First-principles data

We ran transition-state theory on r2SCAN+rVV10 on the reaction Si2H6(g) → SiH3* + SiH3* (dissociative adsorption) at the two atoms of the upper terrace's last dimer (bare Si and bare Si) on otherwise H-covered Si(001)-2×1 with rebonded SB steps (4.73 nm² cell) (remark: this method missed its lab check on barriers) and found that its base-10 logarithm of the rate constant (s⁻¹) at 800 °C, with the adsorbed state as the initial state is 10.3.